Calculated properties

| crystal | space group | case | method | remark | largest local magnetic moment (spin contribution) [μ_B] |
|---|---|---|---|---|---|
| ScVAu4 | P4/mmm | Ag substituting for Au (next to 5 Au, 4 Sc and 1 V), 1 in 16 | HSE06 | - | 2.463 |
| CuBaO₆I | P312 | - | N12 | - | 0.793 |
| TaCoBaO₅ | C2/c | - | HLE16 | - | 2.743 |
| NaRuBi2O6 | P21/c | (001) surface, 16.0 Å film | HSE06 | not the ground state | 1.798 |
| NiPtO3 | R-3 | - | SOGGA11 | not the ground state | 1.511 |
| VSe | Cmcm | - | mBJ | - | 2.432 |
| ScCoH3 | Cmcm | (100) surface, 3.4 Å film | PBEsol | - | 0.770 |
| GdCrO3 | Pnma | - | r2SCAN | not the ground state | 6.930 |